First-principles data

Q: What does r2SCAN give for NiMnH [P4/mmm]?
A: The V/N is 9 Å3/atom.